First-principles data

WS2 (5 ML, AbA BcB AbA BaB AcA stacking), sites lettered from the bottom, anions in capitals | optB86b-vdW (remark: not checked against measurements; this method probably binds layers somewhat too strongly) | interlayer binding energy per unit area per interface: 25.18 meV/Å^2
4-layer GaS with AbbA BccB AbbA BccB stacking, sites lettered from the bottom, anions in capitals | rev-vdW-DF2 (remark: not checked against measurements; this method probably binds layers somewhat too strongly) | interlayer binding energy per unit area per interface: 15.89 meV/Å^2
bilayer of PtSSe (Se-Pt-S from the bottom) on H-MoTe2 sliding from AbA BcA to AbA CaB stacking, sites lettered from the bottom, anions in capitals, strained to a common lattice | r²SCAN+rVV10 (remark: not checked against measurements) | interlayer binding energy (in AbA BcA stacking): 19.97 meV/Å² | sliding barrier (out of AbA BcA stacking): 19.97 meV per unit cell | sliding barrier per area (out of AbA BcA stacking): 1.808 meV/Å² | sliding energy barrier from AbA CaB stacking: 17.23 meV per unit cell | peak interlayer shear stress (out of AbA BcA stacking): 440 MPa
4-layer stack of BN in Ab Ca Ac Cb stacking, sites lettered from the bottom, anions in capitals | optB86b-vdW (remark: not checked against measurements; this method probably binds layers somewhat too strongly) | interlayer binding energy per unit area per interface: 25.30 meV/Å^2
bilayer of boron phosphide on MoSSe (Se-Mo-S from the bottom) sliding from AbA Bc to AbA Ca stacking, sites lettered from the bottom, anions in capitals, strained to a common lattice | LDA (remark: not checked against measurements; the LDA lacks long-range dispersion) | interlayer binding energy (in AbA Bc stacking): 13.71 meV/Å²
a stack of WSe2, MoSe2 and WSe2 (bottom to top) in AbA BcB CbC stacking, sites lettered from the bottom, anions in capitals, strained to a common lattice | optB86b-vdW (remark: not checked against measurements; sensitive to the choice of valence shells) | interlayer binding energy per unit area per interface: 25.17 meV/Å^2
monolayer ZrS2 on a polar monolayer of α-In2Se3-type Al2Se3, 1×1 on 1×1 cells, the polar layer strained to fit, the polar layer's dipole away from ZrS2, which lies on its sixfold side | optB86b-vdW (remark: not checked against measurements; sensitive to the choice of valence shells) | interlayer binding energy E_b: 21.85 meV/Å^2 | vertical distance between the nearest atomic planes of adjacent layers: 3.040 Å
multilayer WSe2 (N = 4) with an AbA–CaC–AcA–CbC stacking arrangement, sites lettered from the bottom, anions in capitals | optB86b-vdW (remark: not checked against measurements; sensitive to the choice of valence shells) | interlayer binding energy per unit area per interface: 24.99 meV/Å^2
5L MoS2 (AbA BcB AbA BaB CbC), sites lettered from the bottom, anions in capitals | optB86b-vdW (remark: not checked against measurements; this method probably binds layers somewhat too strongly) | interlayer binding energy per unit area per interface: 25.26 meV/Å^2
1L-ZrS2 on polar 1L-CuInP2Se6, √3×√3 on 1×1 cells, rotated by 30°, the polar layer strained to fit, the polar layer's dipole away from ZrS2, which lies on its side without the Cu | rev-vdW-DF2 (remark: not checked against measurements; sensitive to the choice of valence shells) | interlayer binding energy E_b: 19.36 meV/Å^2 | vertical distance between the nearest atomic planes of adjacent layers: 3.030 Å
parallel bilayer MoSi2N4 sliding AbBcBbA BcCaCcB → AbBcBbA CaAbAaC (sites lettered from the bottom, anions in capitals), sites lettered from the bottom, anions in capitals | rev-vdW-DF2 (remark: not checked against measurements; this method probably binds layers somewhat too strongly) | interlayer binding energy E_b: 22.80 meV/Å^2 | barrier height along the sliding path: 11.37 meV per unit cell | interlayer sliding barrier per unit area: 1.557 meV/Å^2
a bilayer of α-In2Se3-type In2S3 (fourfold side down) on α-In2Se3-type In2S3 (fourfold side up) sliding from AcBbA BcCaB to AcBbA CaAbC stacking, sites lettered from the bottom, anions in capitals | rev-vdW-DF2 (remark: not checked against measurements; a layer's own planes slip at some shifts, so it may keep its form only by symmetry; this method probably binds layers somewhat too strongly) | interlayer binding energy E_b: 15.68 meV/Å^2